Calculated properties

1. AgInSn2 (P4/mmm), (110) slab, 7.0 Å film: GGA-PBEsol density of states within about 0.2 eV of the Fermi energy 0.382 states/eV per atom
2. Ti2FePt2CuAl2 (P-4m2), Ni_Cu center, 1 in 4: GGA-PBEsol energy of substitution -0.43 eV
3. Ti3ZnC (R-3m): r²SCAN cell volume per atom 14.3 Å^3/atom
4. Nb2Rh9Zn (P4/mmm), Ti_Nb center, 25% Ti: HSEsol density of states within about 0.4 eV of the Fermi energy 0.509 states/eV per atom
5. InN (I4/mmm), under -2.4% of biaxial strain in the (001) plane: LAK (remark: doubtful: the average over energy may be far from the value at the Fermi level itself, and can even change the other way) density of states within about 0.4 eV of the Fermi energy 0.006 states/eV per atom
6. InSnBi (F-43m), (110) slab, 10.3 Å film: GGA-PBEsol work function 4.12 eV
7. Ti4Ta4W3 (C2/m), (110) slab, 8.9 Å film: GGA-PBEsol surface energy per unit area 2.72 J/m2
8. Nb2AlC MAX phase (P63/mmc), Sr substituting for Nb, 1 in 16: r²SCAN+D3(BJ)-ATM+SOC (remark: doubtful: it includes the strain energy of another functional's geometry) energy of substitution 3.95 eV
9. CoNi2 (I4/mmm), Cu substituting for Co, 1 in 9: GGA-PBEsol lattice parameter a 2.443 angstrom, lattice constant c 10.45 angstrom, average of the 12 shortest interatomic distances from the doping site 2.463 angstrom, relative change in mean atomic volume 0.343 %
10. Cs2TcBr4I2 (I4/mmm), neutral V_Cs center, 36-atom cell: vdW-DF3-opt1 (remark: doubtful: a missing or small moment may come from starting with too little spin, or none) density of states within about 0.4 eV of the Fermi energy 0.857 states/eV per atom
11. InGaNSb (Pmn21): r²SCAN+SOC density of states within about 0.2 eV of the Fermi energy 0.133 states/eV per atom
12. Zr4TiZn5 (P4/mmm), (110) slab, 9.2 Å film: vdW-DF-cx (remark: doubtful: it includes the strain energy of another functional's geometry) surface energy per unit area 2.23 J/m2
13. UHg2 (P6/mmm), (10-11) slab, 9.8 Å film: PBEsol+SOC net magnetization 0.43 Bohr magnetons per atom
14. AgZn2BO4 (I-42m): MACE-MPA-0 (machine-learned potential) K0 145 GPa
15. Zr3CoSi2 (Pnma): SevenNet-l3i5 (machine-learned potential) min. optical phonon freq. at Γ (imag. as negative) 72.56 cm⁻¹
16. L21 ZrCo2Al, Sc_Zr center, 1 in 8: r²SCAN density of states within about 0.4 eV of the Fermi energy 0.446 states/eV per atom, degree of spin polarisation around EF 54.16 %, net spin magnetization integrated over the cell 7.003 Bohr magnetons, maximum atom-resolved spin moment 0.741 Bohr magnetons
17. CoPt2Cu (I4/mmm), (100) slab, 5.7 Å film: r²SCAN net magnetization 0.73 Bohr magnetons per atom
18. full-Heusler Co2FeSi, Zr_Fe center, 1 in 8: GGA-PBEsol lattice parameter a 5.597 angstrom, average of the 8 shortest interatomic distances from the doping site 2.514 angstrom, relative change in mean atomic volume 2.588 %
19. Ta2W2S7Se (Cm): MS1 calculated band gap 0.00 eV
20. La2Pd4Zn3Hg (C222): MACE-MPA-0 (machine-learned potential) transverse sound velocity vt of the polycrystalline aggregate 1.362 km s⁻¹, Debye temperature from elastic constants 167.5 K
21. W3CrB4 (Imm2), (100) slab, 7.7 Å film: r²SCAN work function 4.62 eV
22. Ge5Si3C2 (Imm2): PET-OMAD-S (machine-learned potential) G_Hill 56.50 GPa, VRH Young's modulus 143.6 GPa, Hill-averaged Poisson ratio 0.271, HV (empirical estimate) 8.531 GPa, vL (polycrystal) 6.230 km s⁻¹, transverse sound velocity vt of the polycrystalline aggregate 3.495 km s⁻¹
23. L12 Fe3Ge, Cu_Ge center, 1 in 8: r²SCAN (remark: doubtful) net spin magnetization integrated over the cell 60.91 Bohr magnetons
24. RbHg2InTe4 (I222), neutral Hg_In center, 32-atom cell: GGA-PBEsol (remark: doubtful) net spin magnetization integrated over the cell 0.921 Bohr magnetons
25. Pt7Cu (Fm-3m), Cd_Cu center, 1 in 4: GGA-PBEsol density of states within about 0.4 eV of the Fermi energy 1.104 states/eV per atom
26. Al6BAs7 (R3m), Si_B center, 1 in 4: r²SCAN (remark: doubtful: the moment doesn't fit the electron count, so bands are partly filled on this k-mesh) net spin magnetization integrated over the cell 0.556 Bohr magnetons, maximum atom-resolved spin moment 0.106 Bohr magnetons
27. Ir2Cu3Al5 (C2/m), Ag substituting for Cu (10-fold site), 1 in 12: r²SCAN+SOC (remark: doubtful: it includes the strain energy of another functional's geometry) energy of substitution 0.66 eV
28. MgSc3Ni2 (P4/mmm), (110) surface, 6.7 Å film: HSE calculated band gap 0.00 eV
29. CaMgAgGa (F-43m), (110) slab, 9.8 Å film: r²SCAN+SOC (remark: doubtful) density of states within about 0.2 eV of the Fermi energy 0.347 states/eV per atom
30. HfSnS2SeTe (P1): OFR2 density of states within about 0.4 eV of the Fermi energy 0.232 states/eV per atom
31. Cs2MoCl4I2 (I4/mmm), neutral V_Cs center, 36-atom cell: r²SCAN+rVV10 net spin magnetization integrated over the cell 7 Bohr magnetons, maximum atom-resolved spin moment 1.348 Bohr magnetons
32. In2GaN3 (Cc), neutral O_i center, 36-atom cell, from the pure elements: MACE-MPA-0 (machine-learned potential) defect formation energy 0.46 eV